Calculated properties

crystal  space group  system  expt.  functional  remark  result
cubic AlTi<sub>3</sub>C  Pm-3m, #221  -  -  HSEsol  -  DOS near E<sub>F</sub> (about ±0.2 eV) 0.393 states/eV per atom
TaW3  Immm  -  -  HISS  -  DOS near E<sub>F</sub> (about ±0.2 eV) 0.282 states/eV per atom; average v<sub>F</sub> 8.318 10⁵ m/s; arithmetic mean of the Voigt and Reuss shear moduli 131.8 GPa; Young's modulus E in the Hill approximation 346.5 GPa; Hill-averaged Poisson ratio 0.314; longitudinal wave velocity of the polycrystalline aggregate 5.087 km/s
tetragonal AlWCo<sub>2</sub>  P4/mmm, #123  -  -  LDA (VWN)  -  DOS near E<sub>F</sub> (about ±0.2 eV) 0.473 states/eV per atom; average v<sub>F</sub> 3.808 10⁵ m/s
tetragonal Pt<sub>6</sub>TiMg  P4/mmm, #123  -  -  r2SCAN+SOC  -  DOS near E<sub>F</sub> (about ±0.2 eV) 0.638 states/eV per atom
cubic NbTi  Fd-3m, #227  -  Ti0.5Nb0.5 (alloy, β, Im-3m): Young's modulus = 85 GPa (polycrystal, annealed 800 C, water quenched)  r2SCAN  -  DOS near E<sub>F</sub> (about ±0.2 eV) 1.889 states/eV per atom; average v<sub>F</sub> 3.342 10⁵ m/s; arithmetic mean of the Voigt and Reuss shear moduli 16.92 GPa; Young's modulus E in the Hill approximation 48.82 GPa; elastic stiffness coefficient c<sub>11</sub> 169.9 GPa; elastic stiffness coefficient c<sub>12</sub> 128.4 GPa
tetragonal PbLiCa  I4/mmm, #139  -  -  r2SCAN+SOC  -  DOS near E<sub>F</sub> (about ±0.2 eV) 0.604 states/eV per atom
monoclinic Sc<sub>3</sub>Se<sub>2</sub>S<sub>2</sub>  C2/m, #12  +1% (001) biaxial strain  -  HISS+SOC  -  DOS near E<sub>F</sub> (about ±0.2 eV) 0.221 states/eV per atom; ΔE vs. the undeformed cell 2.097 meV atom⁻¹; mean biaxial stress (tension positive) 1.552 GPa
hexagonal MnO (manganese(II) oxide)  P6<sub>3</sub>mc, #186  -  MnO (Fm-3m): ordered moment = 5 μB (for Mn, neutron diffraction)  PBEsol+U+SOC  not the ground state  DOS near E<sub>F</sub> (about ±0.2 eV) 0.041 states/eV per atom; maximum site-projected spin moment 4.586 μB; maximum absolute m<sub>orb</sub> over all atomic sites 0.001 μB
tetragonal Ir<sub>2</sub>Zr<sub>2</sub>La  I4/mmm, #139  at 2 GPa  -  r2SCAN  -  DOS near E<sub>F</sub> (about ±0.2 eV) 0.695 states/eV per atom
tetragonal Al<sub>2</sub>Nb<sub>2</sub>Ti  P4/mbm, #127  -  -  PBEsol  -  DOS near E<sub>F</sub> (about ±0.2 eV) 0.777 states/eV per atom; arithmetic mean of the Voigt and Reuss shear moduli 99.04 GPa; Young's modulus E in the Hill approximation 243.6 GPa; elastic stiffness coefficient c<sub>11</sub> 266.1 GPa; elastic stiffness coefficient c<sub>12</sub> 74.17 GPa; elastic stiffness coefficient c<sub>13</sub> 110.8 GPa
orthorhombic AgPt<sub>5</sub>  Cmmm, #65  keeping the Pt<sub>5</sub>Cu lattice  -  r2SCAN  -  DOS near E<sub>F</sub> (about ±0.2 eV) 0.970 states/eV per atom
Y5Te  P4/mmm  -  -  HSE06  -  DOS near E<sub>F</sub> (about ±0.2 eV) 1.305 states/eV per atom
tetragonal Mo<sub>4</sub>NiNb<sub>3</sub>  P4/mmm, #123  -  -  r2SCAN  -  DOS near E<sub>F</sub> (about ±0.2 eV) 0.725 states/eV per atom
hexagonal AuRbS  P-6m2, #187  -  -  MS2  -  DOS near E<sub>F</sub> (about ±0.2 eV) 0.063 states/eV per atom
rhombohedral AlGeS<sub>2</sub>  R-3m, #166  keeping the AlSnS<sub>2</sub> lattice  -  PBEsol  doubtful: the average over energy may be far from the value at the Fermi level itself, and can even change the other way  DOS near E<sub>F</sub> (about ±0.2 eV) 0.368 states/eV per atom
TaCuAl  Imma  -  -  BEEF-vdW  -  DOS near E<sub>F</sub> (about ±0.2 eV) 0.550 states/eV per atom
cubic AlOsMoLi  F-43m, #216  -  -  LDA  -  DOS near E<sub>F</sub> (about ±0.2 eV) 0.132 states/eV per atom
trigonal TaS<sub>2</sub> (tantalum disulfide)  P-3m1, #164  keeping the TaSe<sub>2</sub> lattice  -  rev-vdW-DF2  -  DOS near E<sub>F</sub> (about ±0.2 eV) 0.631 states/eV per atom; average v<sub>F</sub> 4.520 10⁵ m/s
ZnPd2In  Fm-3m  -  -  r2SCAN-L  -  DOS near E<sub>F</sub> (about ±0.2 eV) 0.370 states/eV per atom; average v<sub>F</sub> 9.734 10⁵ m/s
orthorhombic Al<sub>3</sub>RhRu<sub>2</sub>  Cmmm, #65  -  -  OFR2  -  DOS near E<sub>F</sub> (about ±0.2 eV) 0.638 states/eV per atom
monoclinic WSeTe  C2/m, #12  under biaxial strain of -3% in the (100) plane, other dimensions fixed  -  r2SCAN+D3(BJ)  -  DOS near E<sub>F</sub> (about ±0.2 eV) 0.243 states/eV per atom; ΔE vs. the undeformed cell 31.46 meV atom⁻¹; mean biaxial stress (tension positive) -7.345 GPa
tetragonal CuNiV<sub>2</sub>  P4/mmm, #123  -  -  HSE06  -  DOS near E<sub>F</sub> (about ±0.2 eV) 0.579 states/eV per atom; average v<sub>F</sub> 4.683 10⁵ m/s
rhombohedral IrV<sub>2</sub>C  R3m, #160  -  -  r2SCAN+SOC  -  DOS near E<sub>F</sub> (about ±0.2 eV) 0.493 states/eV per atom; average v<sub>F</sub> 3.176 10⁵ m/s
tetragonal Ir<sub>2</sub>Ta<sub>2</sub>La  I4/mmm, #139  -  -  PBEsol  -  DOS near E<sub>F</sub> (about ±0.2 eV) 0.643 states/eV per atom; arithmetic mean of the Voigt and Reuss shear moduli 58.38 GPa; Young's modulus E in the Hill approximation 157.0 GPa; elastic stiffness coefficient c<sub>11</sub> 264.0 GPa; elastic stiffness coefficient c<sub>12</sub> 136.5 GPa; elastic stiffness coefficient c<sub>13</sub> 125.9 GPa